Calculated properties

clean Ru(0001), reaction HfCl4 → HfCl3* + Cl* at a full inhibitor layer of trimethoxy(propyl)silane (bound by Si(nPr)(OMe)3 → SiC6H15O3* + ½ H2; 1.9 per nm²), less one molecule per cell,, 10 Pa gas pressure, 1.57 nm² cell by transition-state theory on optB88-vdW//r2SCAN+rVV10 (remark: not checked against measurements; the product can fall back, so it assumes a further step that takes 1 s; with estimated vibrations) -> log10 of the net rate per site in s⁻¹, ignoring competing reactions (150 °C) -3.5, log10 of the net rate per site in s⁻¹, ignoring competing reactions (250 °C) -2.7, log10 of the net rate per site in s⁻¹, ignoring competing reactions (350 °C) -2.2
amorphous Al2O3 with 7.2 OH per nm², reaction RuCp2 → Ru(C5H5)* + C5H5* (RuCp2 = bis(cyclopentadienyl)ruthenium), 1.11 nm² cell, gas at 10 Pa by transition-state theory on HSE06-D3(BJ)//r2SCAN+rVV10 (remark: r2SCAN+rVV10 missed its lab check on sticking probabilities; a higher saddle may lie on the way; one patch of a glass that a learned potential made; the product can fall back, so it assumes a further step that takes 1 s; the saddle covers only part of the step; the saddle may be that of another motion; the slab has a lower form; with estimated vibrations) -> log10 of the net rate per site in s⁻¹, ignoring competing reactions (150 °C) -37.1, log10 of the net rate per site in s⁻¹, ignoring competing reactions (250 °C) -32.6, log10 of the net rate per site in s⁻¹, ignoring competing reactions (350 °C) -29.6, log10 of the net rate per site in s⁻¹, ignoring competing reactions (450 °C) -27.4
β-Si3N4(0001) with 6.0 OH/nm² and 6.0 NH/nm², reaction O-H* + MoO2Br2 → O-MoOBr2(OH)*, 10 Pa gas pressure, 1.50 nm² cell by transition-state theory on HSE06-D3(BJ)//r2SCAN+rVV10 (remark: r2SCAN+rVV10 missed its lab check on sticking probabilities; a lower path may exist; the product can fall back, so it assumes a further step that takes 1 s; the slab has a lower form; with estimated vibrations) -> log10 of the net rate per site in s⁻¹, ignoring competing reactions (150 °C) -6.0, log10 of the net rate per site in s⁻¹, ignoring competing reactions (250 °C) -6.7, log10 of the net rate per site in s⁻¹, ignoring competing reactions (350 °C) -7.8, log10 of the net rate per site in s⁻¹, ignoring competing reactions (450 °C) -8.6
clean Mo(110), reaction Ru(EtCp)2 → C14H17Ru* + H* (by C-H scission; Ru(EtCp)2 = bis(ethylcyclopentadienyl)ruthenium) at a full inhibitor layer of bis(dimethylamino)dimethylsilane (bound by SiMe2(NMe2)2 → SiC6H17N2* + ½ H2; 2.0 per nm²), less one molecule per cell,, 10 Pa gas pressure, 1.54 nm² cell by transition-state theory on rev-vdW-DF2//r2SCAN+rVV10 (remark: not checked against measurements; an unconfirmed saddle; assumes that the H is carried off; the inhibitors move aside, over an unknown barrier; with estimated vibrations) -> log10 of the net rate per site in s⁻¹, ignoring competing reactions (150 °C) 4.2, log10 of the net rate per site in s⁻¹, ignoring competing reactions (250 °C) 4.1, log10 of the net rate per site in s⁻¹, ignoring competing reactions (350 °C) 4.1
amorphous HfO2 with 6.7 OH per 100 Å² of surface, reaction O-H* + HfCp(NMe2)3 → O-Hf(C5H5)(NMe2)2* + HNMe2 (HfCp(NMe2)3 = (cyclopentadienyl)tris(dimethylamido)hafnium) at a full inhibitor layer of hexafluoroacetylacetone (enol) (bound by Hhfac + OH* → C5HO2F6* + H2O; 2.5 per nm²), 10 Pa gas pressure, 1.19 nm² cell by transition-state theory on HSE06-D3(BJ)//r2SCAN+rVV10 (remark: not checked against measurements; from a constrained structure, not a true saddle; one patch of a glass that a learned potential made; the final products' energy is unknown; with estimated vibrations) -> log10 of the net rate per site in s⁻¹, ignoring competing reactions (150 °C) -59.7, log10 of the net rate per site in s⁻¹, ignoring competing reactions (250 °C) -49.6, log10 of the net rate per site in s⁻¹, ignoring competing reactions (350 °C) -42.8
W native oxide, modeled as a-WO3 with 4.1 OH/nm², reaction O-H* + Ru(acac)3 → O-Ru(acac)2* + Hacac (Ru(acac)3 = tris(acetylacetonato)ruthenium), 10 Pa gas pressure, 1.46 nm² cell by transition-state theory on rev-vdW-DF2//r2SCAN+rVV10 (remark: this method missed its lab check on sticking probabilities; a higher saddle may lie on the way; an unconfirmed saddle; one patch of a glass that a learned potential made) -> log10 of the net rate per site in s⁻¹, ignoring competing reactions (150 °C) 0.3, log10 of the net rate per site in s⁻¹, ignoring competing reactions (250 °C) -0.5, log10 of the net rate per site in s⁻¹, ignoring competing reactions (350 °C) -1.0, log10 of the net rate per site in s⁻¹, ignoring competing reactions (450 °C) -1.4
methylated amorphous SiO2 (a model of SiOCH), with 2.8 Si-CH3 and 1.4 OH per nm², carrying the product of O-H* + Ru(tmm)(CO)3 → O-Ru(CO)3(tmm·H)*, reaction Ru(CO)3(tmm·H)* + H2 → RuH(CO)3* + tmm·H2, 10 Pa gas pressure, 1.45 nm² cell by transition-state theory on ωB97M-V//r2SCAN+rVV10 (remark: not checked against measurements; one patch of a glass that a learned potential made; the precursor's own reaction is doubtful; the slab may have a lower form) -> log10 of the net rate per site in s⁻¹, ignoring competing reactions (150 °C) -13.4, log10 of the net rate per site in s⁻¹, ignoring competing reactions (250 °C) -10.3, log10 of the net rate per site in s⁻¹, ignoring competing reactions (350 °C) -8.2, log10 of the net rate per site in s⁻¹, ignoring competing reactions (450 °C) -6.7
bare Cu(111), reaction EtSH → SEt* + H* (by S-H scission; EtSH = ethanethiol), 0.88 nm² cell, gas at 10 Pa by transition-state theory on optB88-vdW//r2SCAN+rVV10 (remark: r2SCAN+rVV10 missed its lab check on sticking probabilities; assumes that the H is carried off) -> log10 of the net rate per site in s⁻¹, ignoring competing reactions (150 °C) 4.1, log10 of the net rate per site in s⁻¹, ignoring competing reactions (250 °C) 3.6, log10 of the net rate per site in s⁻¹, ignoring competing reactions (350 °C) 3.2, log10 of the net rate per site in s⁻¹, ignoring competing reactions (450 °C) 3.0
amorphous Ta2O5 with 4.7 OH per 100 Å² of surface, reaction O-H* + Ru(tmm)(CO)3 → O-Ru(CO)3(tmm·H)* (Ru(tmm)(CO)3 = tricarbonyl(trimethylenemethane)ruthenium) at a full inhibitor layer of acetylacetone (enol) (bound by Hacac + OH* → C5H7O2* + H2O; 3.1 per nm²), less one molecule per cell,, 10 Pa gas pressure, 1.27 nm² cell by transition-state theory on ωB97M-V//r2SCAN+rVV10 (remark: not checked against measurements; one patch of a glass that a learned potential made; the product can fall back, so it assumes a further step that takes 1 s; the slab has a lower form; with estimated vibrations) -> log10 of the net rate per site in s⁻¹, ignoring competing reactions (150 °C) -5.4, log10 of the net rate per site in s⁻¹, ignoring competing reactions (250 °C) -7.1, log10 of the net rate per site in s⁻¹, ignoring competing reactions (350 °C) -8.3
wurtzite CoO(0001) with 5.7 bridging OH per nm² (a model of cobalt's native oxide), carrying the product of MoCl5 → MoCl4* + Cl*, reaction MoCl4* + H2 → MoHCl3* + HCl, 10 Pa gas pressure, 1.40 nm² cell by transition-state theory on HSE06-D3(BJ)//r2SCAN+rVV10 (remark: not checked against measurements; a lower path may exist; a spin crossing wasn't calculated; other bonds change too; the precursor's own reaction is doubtful) -> log10 of the net rate per site in s⁻¹, ignoring competing reactions (150 °C) -4.0, log10 of the net rate per site in s⁻¹, ignoring competing reactions (250 °C) -2.6, log10 of the net rate per site in s⁻¹, ignoring competing reactions (350 °C) -1.7, log10 of the net rate per site in s⁻¹, ignoring competing reactions (450 °C) -1.0
Cu2O(100) with 5.6 bridging OH per 100 Å² (model for the native oxide on copper), reaction Hf(NMe2)4 → Hf(NMe2)3* + NMe2* (Hf(NMe2)4 = tetrakis(dimethylamido)hafnium) at a full inhibitor layer of aniline (bound by aniline + OH* → C6H6N* + H2O; 4.2 per nm²), 10 Pa gas pressure, 1.43 nm² cell by transition-state theory on rev-vdW-DF2//r2SCAN+rVV10 (remark: not checked against measurements; from a constrained structure, not a true saddle; the final products' energy is unknown; with estimated vibrations) -> log10 of the net rate per site in s⁻¹, ignoring competing reactions (150 °C) -65.2, log10 of the net rate per site in s⁻¹, ignoring competing reactions (250 °C) -53.8, log10 of the net rate per site in s⁻¹, ignoring competing reactions (350 °C) -46.0
clean W(110), reaction SiH2(NEt2)2 → SiH(NEt2)2* + H* (SiH2(NEt2)2 = bis(diethylamino)silane) at a full inhibitor layer of butanethiol (bound by BuSH → C4H9* + S* + ½ H2; 2.7 per nm²), less one molecule per cell,, 10 Pa gas pressure, 1.48 nm² cell by transition-state theory on rev-vdW-DF2//r2SCAN+rVV10 (remark: not checked against measurements; an unconfirmed saddle; assumes that the H is carried off; with estimated vibrations) -> log10 of the net rate per site in s⁻¹, ignoring competing reactions (150 °C) 4.3, log10 of the net rate per site in s⁻¹, ignoring competing reactions (250 °C) 4.2, log10 of the net rate per site in s⁻¹, ignoring competing reactions (350 °C) 4.2